Q: What does PBEsol give for Ba substituting for Gd in GdVO4 in I41/amd (1 in 6) (remark: doubtful)?
A: The total magnetic moment per cell is 34.52 μ_B and the highest spin magnetic moment among all atomic sites is 6.881 μ_B.

Q: What does r²SCAN give for V substituting for Si in TiSiO4 in F-43m (1 in 4)?
A: The total magnetic moment per cell is 0.999 μ_B and the highest spin magnetic moment among all atomic sites is 0.828 μ_B.

Q: What does LDA give for Rh substituting for In in chalcopyrite AgInS2 in I-42d (1 in 8) (remark: doubtful: the moment doesn't fit the electron count, so bands are partly filled on this k-mesh)?
A: The total magnetic moment per cell is 0.815 μ_B and the highest spin magnetic moment among all atomic sites is 0.397 μ_B.

Q: What does r²SCAN+rVV10 give for Fe-site Cu in Rb₂FeSe₂O₆ in R3̄m, #166 (on 1 of 4 sublattice sites)?
A: The total magnetic moment per cell is 13 μ_B and the highest spin magnetic moment among all atomic sites is 3.729 μ_B.

Task: estimate the r²SCAN+rVV10 result for Co substituting for Ta in Ba2BiTaO6 in R-3 (1 in 4).
Answer: total magnetic moment per cell 2 μ_B and highest spin magnetic moment among all atomic sites 2.356 μ_B

Task: estimate the r²SCAN+D3(BJ)-ATM result for a neutral V vacancy in a sheet of VCdI4 (36-atom cell).
Answer: total magnetic moment per cell 13 μ_B and highest spin magnetic moment among all atomic sites 2.743 μ_B

Q: What does GAM give for N substituting for O (site 4 of 4) in GdBiO3 in Cm (8.33% N)?
A: The total magnetic moment per cell is 29 μ_B and the highest spin magnetic moment among all atomic sites is 6.752 μ_B.

Task: estimate the r²SCAN result for In-site Pb (site 2 of 2) in potassium scandium indium bromide KScIn₂Br₆ in R3, #146 (on 1 of 6 sublattice sites).
Answer: total magnetic moment per cell 1 μ_B and highest spin magnetic moment among all atomic sites 0.603 μ_B

Q: What does HSE06 give for a neutral vacancy on the In sublattice (site 2 of 2) in In₂Al₅P₄As₃ in R3m, #160 (cell size N_atoms = 42) (remark: doubtful)?
A: The total magnetic moment per cell is 0.500 μ_B and the highest spin magnetic moment among all atomic sites is 0.456 μ_B.

Q: What does r²SCAN+rVV10 give for a neutral Ti vacancy in AgCrTiS4 in P2/m (28-atom cell)?
A: The total magnetic moment per cell is 10.05 μ_B and the highest spin magnetic moment among all atomic sites is 2.800 μ_B.

Q: What does r²SCAN+rVV10 give for O-site Se (site 3 of 4) in barium vanadium oxide Ba₂VO₄ in P2₁/c, #14 (on 1 of 16 sublattice sites)?
A: The total magnetic moment per cell is 4 μ_B and the highest spin magnetic moment among all atomic sites is 0.730 μ_B.

Q: What does mTASK give for Ga-site Cd (site 2 of 2) in Ga₃BP₄ in P4̄m2, #115 (on 1 of 12 sublattice sites) (remark: doubtful)?
A: The total magnetic moment per cell is 0.332 μ_B and the highest spin magnetic moment among all atomic sites is 0.038 μ_B.

Task: estimate the EV93 result for Mn-site vanadium in Na₂MnTeO₆ in R3, #146 (on 1 of 4 sublattice sites).
Answer: total magnetic moment per cell 9.997 μ_B and highest spin magnetic moment among all atomic sites 2.778 μ_B

Q: What does PBEsol+D3(BJ) give for As-site Te in Cs₂GeAs₂ in Ibam, #72 (on 1 of 12 sublattice sites)?
A: The total magnetic moment per cell is 1.001 μ_B and the highest spin magnetic moment among all atomic sites is 0.104 μ_B.

Q: What does r²SCAN give for Si substituting for N (site 3 of 4) in Y6ScInN8 in P2/m (1 in 16)?
A: The total magnetic moment per cell is 1 μ_B and the highest spin magnetic moment among all atomic sites is 0.224 μ_B.

Q: What does PBEsol give for a neutral vacancy on the Al sublattice (site 2 of 3) in Al₃B₂N₅ in R3m, #160 (cell size N_atoms = 40) (remark: doubtful: the moment doesn't fit the electron count, so bands are partly filled on this k-mesh)?
A: The total magnetic moment per cell is 1.875 μ_B and the highest spin magnetic moment among all atomic sites is 0.586 μ_B.